| Formula | System | Method | Shortest non-bonded adsorbate H to surface O distance [Å] | Largest change in d(C–H) from the free to the adsorbed molecule [Å] | Largest change in C-C bond length on adsorption [Å] |
|---|---|---|---|---|---|
| C2H6 adsorbed on α-quartz SiO2(0001) with 9.7 geminal silanols per nm² | coverage 0.70 per nm², intact | r2SCAN+rVV10 | 2.60 | 0.002 | 0.000 |